Calculated properties

GGA-PBEsol gives a neutral nickel vacancy defect (7-fold site) in ordered Sr$_{0.5}$Ca$_{0.5}$Ni$_{2}$Sn [P$\bar{6}$m2, no. 187] (vs. pure elements, 32 atoms/cell) a ΔE$_{f}$ of 0.3 eV.
HISS predicts that the Cu3 In1 Se4 (100) surface [I$\bar{4}$2m, no. 121] (d$_{slab}$ = 5.6 Å) (remark: doubtful: it includes the strain energy of another functional's geometry) has a γ$_{surf}$ of 0.6 J m⁻².
HSE predicts that a neutral scandium vacancy defect in Ag1 Ga1 Sc1 [P$\bar{6}$m2, no. 187] (36-atom host supercell) has an average DOS within approximately ±0.4 eV of the Fermi level of 0.405 states/eV per atom.
SevenNet-0 (machine-learned potential) gives Al5 Ca1 Ni1 Pd1 [Imm2, no. 44] an atomic volume of 18 Å3/atom.
GGA-PBEsol gives the Nb1 O4 Sc1 (010) surface [C2/c, no. 15] (d$_{slab}$ = 15.7 Å) (remark: doubtful: the cells may differ in a second way, such as a distortion that only some of them made, so their differences needn't come from the stated change) a VBM depth below vacuum of 6.8 eV.
r2SCAN+D3(BJ) predicts that an antimony-on-tin substitution in S2 Se2 Sn1 V1 [P$\bar{3}$m1, no. 164] (sublattice concentration 1/4) has a ΔE$_{sub}$ of 1.2 eV.
GGA-PBEsol predicts that the Cu1 Ga1 Te2 (11$\bar{2}$0) surface [P3m1, no. 156] (d$_{slab}$ = 4.2 Å) has a VBM depth below vacuum of 5.1 eV.
HSE predicts that a germanium-on-gallium substitution in Ga1 La2 N3 [C2/c, no. 15] (sublattice concentration 1/4) has a theoretical largest E$_{g}$ near the Fermi energy of 2.016 eV and a theoretical HOMO-LUMO energy gap ΔE$_{HL}$ of 0.000 eV.
GGA-PBEsol gives the C49 TiSi$_{2}$ (110) surface (d$_{slab}$ = 13.6 Å) a work function Φ of 3.4 eV. Measurements on TiSi2 (Fddd) find a work function of 4 eV (approximate mid-value of reported values).
r2SCAN+SOC predicts that the Ge1 Ti2 (101) surface [P4/nmm, no. 129] (d$_{slab}$ = 9.7 Å) has a work function Φ of 3.0 eV.
SevenNet-0 (machine-learned potential) predicts that the Cd1 S3 Zn2 (110) surface [Cmc2$_{1}$, no. 36] (d$_{slab}$ = 5.8 Å) has a γ$_{surf}$ of 0.4 J m⁻².
r²SCAN gives a lead-on-arsenic substitution in a sheet of As1 P3 (sublattice concentration 1/12) (remark: doubtful) a VBM depth below vacuum of 5.5 eV.
GGA-PBEsol gives EuS2 [Immm] a net spin moment of 2.0 μB per atom.
GGA-PBEsol gives a ruthenium-on-cobalt substitution in Ag1 Au2 Co1 In1 [P3m1, no. 156] (sublattice concentration 1/6) a unit cell dimension a of 4.348 Å, a lattice parameter c of 5.525 Å, an average nearest-neighbor distance at the 11-coordinate dopant site of 2.783 Å and a change in average atomic volume of 0.831 %.
mBEEF predicts that Ti3MoPt [Cmcm] has an average DOS within approximately ±0.2 eV of the Fermi level of 0.731 states/eV per atom.
AM05 gives chalcopyrite CuInS2 [I-42d] a theoretical HOMO-LUMO energy gap ΔE$_{HL}$ of 0.051 eV.
rev-vdW-DF2 predicts that a 2D sheet of At1 La1 O1 [P4/nmm, no. 129] (2L) has a VBM depth below vacuum of 6.1 eV.
r2SCAN+rVV10 gives a silicon-on-aluminum substitution in Al4 Cu2 Fe1 [I4/mmm, no. 139] (sublattice concentration 1/20) an average DOS within approximately ±0.4 eV of the Fermi level of 0.432 states/eV per atom.
HISS gives Al5 Cu1 Ir4 [P4/mmm, no. 123] a theoretical bandgap of 0.0 eV.
HSE gives the Mo6 Ta1 (11$\bar{2}$0) surface [R$\bar{3}$, no. 148] (d$_{slab}$ = 5.9 Å) a work function Φ of 4.2 eV.
WC predicts that a neutral I vacancy in KICl2 [C2/c] (32-atom cell, from the pure elements) (remark: doubtful: it includes the strain energy of another functional's geometry) has a ΔE$_{f}$ of 1.7 eV.
MACE-MPA-0 (machine-learned potential) gives a bismuth-on-yttrium substitution (next to 1 C, 2 P and 3 S) in C1 P3 S4 Y8 [R$\bar{3}$m, no. 166] (sublattice concentration 1/16) a ΔE$_{sub}$ of 3.5 eV.
WC predicts that Bi substituting for Zr in Pb3Zr2TiO9 [Cm] (1 in 6) has a M$_{tot}$ per cell of 1 μ_B and a largest local magnetic moment (spin contribution) of 0.171 μ_B.
LAK predicts that neutral antisite titanium on the aluminum sublattice (next to 8 Al, 1 Ti and 3 W) in Al6 Ti1 W1 [C2/m, no. 12] (24-atom host supercell) has an average DOS within approximately ±0.4 eV of the Fermi level of 0.367 states/eV per atom.